DFT results

ferroelectric orthorhombic HfO₂, substitutional La impurity at the Hf site next to a substitutional Mg impurity at the Hf site, q = 0, S = 1/2, approximately C1 symmetry / r2SCAN on HSE06 geometries (remark: the electron may be partly the host's own) / N↑ − N↓ summed over all Hf atoms -0.03 electrons / N↑ − N↓ summed over all La atoms 0.00 electrons / N↑ − N↓ summed over all Mg atoms 0.00 electrons / N↑ − N↓ summed over all O atoms 1.03 electrons
tetragonal HfSiO₄ (space group I4₁/amd), substitutional Sc impurity at the Hf site, net charge +1, spin quantum number 1, approx. C1 local symmetry / DD-PBE0 on HSE06 geometries (remark: a lower, rearranged state exists) / N↑ − N↓ summed over all Hf atoms -0.03 electrons / N↑ − N↓ summed over all O atoms 2.06 electrons / N↑ − N↓ summed over all Sc atoms -0.01 electrons / N↑ − N↓ summed over all Si atoms -0.03 electrons